[r²SCAN] Nb2N [P-31m, #162], Ge_i migration: Bader atomic charge of germanium in the transition-state configuration = -0.85 e, μ(Ge) at the transition state = 0 Bohr magnetons, relaxation volume at the saddle point = 16.5 Å3, shortest Ge-Nb interatomic distance at the saddle point = 2.27 Å, shortest Ge-N interatomic distance at the saddle point = 2.78 Å
[r²SCAN] Ta2N [P-31m, #162], vacancy-mediated migration of Ge, substitutional on the Ta site, paired with V_Ta: Bader atomic charge of germanium in the transition-state configuration = -0.16 e, μ(Ge) at the transition state = 0 Bohr magnetons, relaxation volume at the saddle point = 0.3 Å3, shortest Ge-N interatomic distance at the saddle point = 2.12 Å, shortest Ge-Ta interatomic distance at the saddle point = 2.73 Å
[r2SCAN on r2SCAN+rVV10 geometries] (101) surface of α-cristobalite SiO2 with a single-silanol density of 4.9 nm⁻², Ge atom (in C8H24GeO2SbSi2; bonded to 2 O and Sb, and to O of the surface) of the adsorbed product of the step O-Ge(OMe)3* + Sb(SiMe3)3 → O-Ge(OMe)2(Sb(SiMe3)2)* + SiMe3(OMe) (earlier: Ge(OMe)4 binds at O-H and loses OMe as MeOH), surface coverage 0.61 nm⁻² (remark: the product may have lower forms): net Bader charge of the germanium atom in the ground state = 1.70 e
[r²SCAN] Ge_i in amorphous NbN, relaxed from the largest voids, site-averaged (remark: a learned potential made the glass): electrons lost by Ge at its resting site (Bader analysis) = -0.23 e, volume assigned to germanium at rest by Bader partitioning of the charge density = 17.8 Å3, magnetic moment on Ge at its relaxed site = 0 Bohr magnetons, shortest interatomic distance from Ge after relaxation = 2.13 Å
[r²SCAN] diamond-cubic Ge [Fd-3m], N on Ge's site next to a vacancy of Ge, at the measured lattice, charge -1, atom: Ge with 3 Ge at 2.49 to 2.50 Å, 2.0 Å from the defect (remark: the ground state's spin is unsure): net Bader charge on Ge in the ground state = 0.01 e, Bader charge difference Δq of Ge (defective minus pristine crystal) = 0.01 e
[r²SCAN] alpha-quartz GeO2, H in an interstitial position next to N at the O position (H_i–N_O), charge state 0: Ge Bader charge averaged over 2 atoms located 2.0 Å from the center of the defect = 2.44 e, O Bader charge averaged over 2 atoms located 2.7 Å from the center of the defect = -1.27 e, Bader atomic charge at a single O site (distance to defect centre: 2.9 Å) = -1.27 e, Bader atomic charge at a single O site (distance to defect centre: 3.0 Å) = -1.26 e, O Bader charge averaged over 2 atoms located 3.1 Å from the center of the defect = -1.26 e, O Bader charge averaged over 3 atoms located 3.2 Å from the center of the defect = -1.26 e
[r²SCAN] W2C [P-31m, #162], Ge at the C position (Ge_C), lowest-energy inequivalent site: q_Bader(Ge) = -0.50 e, Ge site moment, m(Ge) = 0 Bohr magnetons, Ω_rel = 13.3 Å3, nearest Ge–W separation = 2.32 Å
[r2SCAN on r2SCAN+rVV10 geometries] bare Si0.5Ge0.5(100), with buckled dimers (p(2×2)), surface Ge atom (bonded to 3 Si, and to Hf of the adsorbate; 0.3 Å below the adsorbate-free surface's top heavy atom) beside intact adsorbed Hf(NMe2)4, coverage 0.82 per nm² (remark: one random arrangement of the alloy; a bond of the surface opens): net Bader charge of the germanium atom in the ground state = -0.51 e, Bader charge of Ge with the core hole (hole charge included) = -0.97 e